Q: What does r2SCAN meta-GGA give for an O atom (bonded to 2 In, 1 Ga and 1 Zn; 3.88 Å from the defect) at an O vacancy holding one H (charge +1; as H on metal; the missing O was bonded to 2 In and 1 Zn; nearest metals Zn at 1.9 Å, In at 2.1 Å, In at 2.3 Å, Ga at 3.2 Å and Ga at 3.3 Å) in InGaZnO$_4$ quenched into the amorphous state at 270 K ps⁻¹ (remark: such values missed their lab check; a learned potential made the glass)?
A: The ¹⁷O quadrupole coupling constant (C_Q) is 1.80 MHz and the quadrupolar asymmetry is 0.88.

Q: What does LAK on r2SCAN geometries give for an O atom (bonded to 4 In; 3.70 Å from the defect) at an O vacancy (charge +2; the missing O was bonded to 3 In and 1 Ga; nearest metals Ga at 2.1 Å, In at 2.4 Å, In at 2.6 Å, Ga at 3.2 Å and In at 3.3 Å) in indium gallium oxide (amorphous, 2 In per 1 Ga) (remark: such values missed their lab check; a learned potential made the glass)?
A: The ¹⁷O quadrupole coupling constant (C_Q) is 2.68 MHz.

Q: What does HSE06 on r2SCAN geometries give for an O atom (bonded to 1 In and 2 Ga at 1.86 to 2.14 Å) in indium gallium oxide (amorphous, 1 In per 5 Ga) (defect-free, quenched sample 2) (remark: such values missed their lab check; a learned potential made the glass; the sign means little, as η is near 1)?
A: The ¹⁷O quadrupole coupling constant (C_Q) is 5.81 MHz.

Q: What does r2SCAN meta-GGA give for an O atom (bonded to 3 Ga at 1.81 to 1.97 Å) in Ga$_2$O$_3$ with an amorphous structure (defect-free, quenched sample 3) (remark: such values missed their lab check; a learned potential made the glass)?
A: The ¹⁷O quadrupole coupling constant (C_Q) is 5.32 MHz and the quadrupolar asymmetry is 0.69.

Q: What does LAK on r2SCAN geometries give for an O atom (bonded to 2 In and 2 Zn at 1.95 to 2.26 Å) in non-crystalline In–Ga–Zn oxide with [In]:[Ga]:[Zn] = 2:1:2 (defect-free, quenched sample 1) (remark: such values missed their lab check; a learned potential made the glass)?
A: The ¹⁷O quadrupole coupling constant (C_Q) is -1.46 MHz.

Q: What does LAK on r2SCAN geometries give for an O atom (bonded to 3 In and 1 Zn; 2.66 Å from the defect) at interstitial H (charge -1; as H on metal; nearest metals Zn at 1.7 Å, In at 1.7 Å, Zn at 2.5 Å, In at 3.1 Å and In at 3.3 Å) in non-crystalline In–Ga–Zn oxide with [In]:[Ga]:[Zn] = 5:1:3 (remark: such values missed their lab check; a learned potential made the glass; usually not the lowest form at this charge)?
A: The ¹⁷O quadrupole coupling constant (C_Q) is -1.08 MHz.

Task: estimate the LAK on r2SCAN geometries result for an O atom (bonded to 1 Ga and 3 Zn; 2.97 Å from the defect) at an O vacancy (charge +2; the missing O was bonded to 1 In and 3 Zn; nearest metals Zn at 2.0 Å, Zn at 2.0 Å, Zn at 2.3 Å, In at 2.4 Å and In at 3.3 Å) in amorphous In-Ga-Zn oxide (In:Ga:Zn = 1:1:2) (remark: such values missed their lab check; a learned potential made the glass; includes a lasting rearrangement of the glass).
Answer: ¹⁷O quadrupole coupling constant (C_Q) -2.71 MHz

Task: estimate the HSE06 on r2SCAN geometries result for an O atom (bonded to 2 In and 1 Ga at 1.80 to 2.24 Å) in amorphous In-Ga-Zn oxide (In:Ga:Zn = 4:2:3) (defect-free, quenched sample 3) (remark: such values missed their lab check; a learned potential made the glass).
Answer: ¹⁷O quadrupole coupling constant (C_Q) 5.19 MHz

Task: estimate the r2SCAN meta-GGA result for an O atom (bonded to 4 In; 3.00 Å from the defect) at interstitial H (charge +1; as a hydroxyl; nearest metals In at 2.5 Å, In at 2.7 Å, In at 2.7 Å, Ga at 2.8 Å and Ga at 2.9 Å) in indium gallium oxide (amorphous, 3 In per 1 Ga) (remark: such values missed their lab check; a learned potential made the glass; includes a lasting rearrangement of the glass; the sign means little, as η is near 1).
Answer: ¹⁷O quadrupole coupling constant (C_Q) 3.21 MHz and quadrupolar asymmetry 0.94

Q: What does HSE06 on r2SCAN geometries give for an O atom (bonded to 1 In and 2 Ga at 1.82 to 2.09 Å) in indium gallium oxide (amorphous, 1 In per 1 Ga) (defect-free, quenched sample 4) (remark: such values missed their lab check; a learned potential made the glass)?
A: The ¹⁷O quadrupole coupling constant (C_Q) is 5.52 MHz.

Task: estimate the LAK on r2SCAN geometries result for an O atom (bonded to 3 Ga at 1.86 to 1.90 Å) in amorphous In-Ga-Zn oxide (In:Ga:Zn = 1:4:1) (defect-free, quenched sample 1) (remark: such values missed their lab check; a learned potential made the glass).
Answer: ¹⁷O quadrupole coupling constant (C_Q) 4.95 MHz

Task: estimate the HSE06 on r2SCAN geometries result for an O atom (bonded to 2 In, 1 Ga and 1 Zn at 1.86 to 2.50 Å) in non-crystalline In–Ga–Zn oxide with [In]:[Ga]:[Zn] = 2:2:1 (defect-free, quenched sample 8) (remark: such values missed their lab check; a learned potential made the glass).
Answer: ¹⁷O quadrupole coupling constant (C_Q) 6.10 MHz